HF-assisted hydrolysis of the Si–N bond in the silicon nitride cluster model Si(NH2)2(OH)-NHSiH3 in aqueous solution, 3 further explicit waters, etchant at 1 mol/L, associative path by LC-ωPBE-D3(BJ)/SMD//B3LYP-D4 (remark: this method missed its lab check) -> ΔG‡ of TS4 (Si–N bond scission) measured from the separated reactants at 25 °C -8.1 kJ mol⁻¹, Gibbs free energy of the product complex relative to the separated reactants at 25 °C -78.5 kJ mol⁻¹
HfZrO4 in #65, interstitial titanium by HSE06 hybrid DFT -> Ti–O nearest-neighbour bond length for charge -2 2.14 angstrom
3C-SiC, substitutional gold impurity at the carbon site, charge +3, no free-carrier scattering, 1e20 defects/cm³ by HSE06 (partly with r2SCAN force constants) + T-matrix and Boltzmann transport (remark: the same calculation in r2SCAN missed its lab check on dopants that give free carriers; from a small supercell, whose images affect the defect strongly) -> average defect scattering rate of 2 THz phonons from mass contrast alone 4.8 ns⁻¹, average defect scattering rate of 3 THz phonons from mass contrast alone 68 ns⁻¹, average defect scattering rate of 4 THz phonons from mass contrast alone 860 ns⁻¹, average defect scattering rate of 6 THz phonons from mass contrast alone 130 ns⁻¹, average defect scattering rate of 8 THz phonons from mass contrast alone 66 ns⁻¹, average defect scattering rate of 12 THz phonons from mass contrast alone 78 ns⁻¹
aqueous Ge–Ge bond scission in the Ge model cluster Ge(GeH3)2(OH)–GeH3 by HF, 3 further explicit waters, etchant at 1 mol/L, an alternative to the lowest path found, direct path with no adduct by r2SCAN-D4/SMD//B3LYP-D4 (remark: this method missed its lab check; rough, as a constrained structure stands in for a saddle; ωB97M-V's barriers for Ge and SiGe are far above those from measured etch rates) -> activation free energy at 25 °C (largest rise from the reactants or any earlier minimum) 133.5 kJ mol⁻¹
dissociation of adsorbed SiFI3 into adsorbed SiI3 and an adsorbed F atom on Si-terminated PtSi(011) (axes b < a < c) by RPBE//rev-vdW-DF2 (remark: a pose with a barely broken bond is lower; the path may rise further; only an estimate, as no saddle converged; further bonds break past the saddle; the reactant is unbound in this method, so this means little) -> activation energy from the adsorbed reactant 0.30 eV
bare α-Al2O3(0001), C atom (in C5H5; bonded to H and 2 C, and to Al of the surface) of reacted ZrCp(NMe2)3 (split into C6H18N3Zr (on Al and O) and C5H5 (on Al)), coverage 0.73 per nm² by r2SCAN ΔSCF on r2SCAN+rVV10 geometries (remark: its lab check passed, but had no case like this; other products may be lower) -> carbon 1s ionisation energy referred to the adsorbate-free surface's vacuum level after calibration against a single measured line 288.23 eV
gaseous GeH(CF3)⁺, doublet, cation of: hydrido(trifluoromethyl)germanium by ωB97X-D3(BJ) -> q_Hirshfeld(Ge) 0.80 e, q_Hirshfeld(H) 0.04 e, q_Hirshfeld(CF3) 0.16 e, unpaired spin population on germanium from Hirshfeld analysis 0.65, unpaired spin population on hydrogen from Hirshfeld analysis 0.09, Hirshfeld spin population on the CF3 ligand 0.27
NH2/NH-terminated β-Si3N4(0001) (6.0 NH2 nm⁻², 6.0 NH nm⁻²), band of the rock of CH3 bonded to Si (the highest in wavenumber of 4 such; 2 modes per cell) at the reacting site after the step N-H* + SiMe3(NMe2) → N-SiMe2(NMe2)* + CH4, 1.5 nm² cell by r2SCAN+rVV10 (remark: such values missed their lab check in r2SCAN+rVV10; the product may have lower forms) -> intensity-weighted centroid of the harmonic frequencies 848 cm-1, harmonic frequency ω of the deuterated analog (D for H) 745 cm-1
amorphous 3:1:1 indium-gallium-zinc oxide, Ga atom (bonded to 4 O at 1.80 to 1.94 Å), defect-free, quenched sample 3 by LAK on r2SCAN geometries (remark: such values missed their lab check; a learned potential made the glass) -> ⁷¹Ga quadrupole coupling C_Q (eQV_zz/h) 19.4 MHz
the reaction Zn(Me-amd)* → Zn* + Me-amd* on Cu(111), Me-amd: N,N'-dimethylacetamidinate by harmonic transition-state theory on r2SCAN+rVV10//rev-vdW-DF2 (remark: the same calculation in rev-vdW-DF2 missed its lab check on barriers; the saddle has no imaginary mode on a rigid slab) -> log10 of the rate constant of the forward reaction in s⁻¹ at 200 °C 11.3, log10 of the rate constant of the forward reaction in s⁻¹ at 300 °C 11.5, log10 of the rate constant of the forward reaction in s⁻¹ at 400 °C 11.6, log10 k_b (s⁻¹ per site, unit coverages) at 300 °C 11.4
interstitial F at the Σ7 (321)[-111] symmetric tilt grain boundary in CsCl-type RuAl, one solute atom per 1.00 nm² by RPBE (remark: not checked against measurements) -> Rice-Wang change in work of separation per solute atom, solute at its most stable site on either fracture surface (negative if embrittling) -3.04 eV
tetragonal (P42/nmc) Hf0.5Zr0.5O2:Cd with Cd at a cation-site fraction of 9.38% and compensating V_O at an O-site fraction of 4.69%, stress-free, one quasi-random Zr15Hf14Cd3O61 cell by DFT (PBEsol) (remark: the same calculation in r2SCAN+rVV10 missed its lab check; the polar phase is strongly distorted; a more distorted form of the stress-free polar phase is lower; the tetragonal cell is distorted, and is tetragonal only on average) -> total energy difference with respect to the polar Pca2_1 polymorph -49.5 meV per formula unit
gaseous AlMeEt, name: ethyl(methyl)aluminium by PBE0-D3(BJ)//ωB97X-D3(BJ) (remark: not checked against measurements) -> ionisation energy (vertical) 6.95 eV, vertical electron affinity 0.53 eV, electron affinity (adiabatic) 0.82 eV, vertical photodetachment energy of the anion 1.04 eV
surface reaction MoF2_ads → MoF_ads + F_ads on Mo(110) with 8.0 × 10¹⁴ cm⁻² of preadsorbed N, 1.12 nm² cell by rev-vdW-DF2 (remark: this method puts whole depositions too far uphill; the surface itself rearranges) -> reaction energy E_rxn, non-interacting separate adsorbates 0.11 eV
an O vacancy with added NH near the interface of amorphous Al2O3 on amorphous InGaZnO4, 1.5 Å into the amorphous InGaZnO4 from interface 1 by r2SCAN meta-GGA (remark: one site in one model; a metastable level in HSE06; the glass itself may hold the carrier; the same calculation in HSE06 missed its lab check) -> (+3/+2) charge transition level above the VBM of amorphous InGaZnO4 0.13 eV, (+1/0) charge transition level above the VBM of amorphous InGaZnO4 0.29 eV
reaction Ru(OH)3(g) + e⁻ → Ru(OH)2⁺(g) + OH(g) + 2e⁻ by ωB97M-V//ωB97X-D3(BJ) (remark: not checked against measurements; a ground state's spin is unsure) -> 0 K thermochemical threshold energy 11.72 eV